First-principles data

Compound  Space group  Case  Functional  Result
SnCdSe₂  P4/mmm, No. 123  -  PBEsol  volume 24.2 Å³ per atom
CdTe  -  +1.5% [110]/[001] shear strain  LDA  energy relative to the unstrained cell 0.497 meV/atom; shear stress 0.317 GPa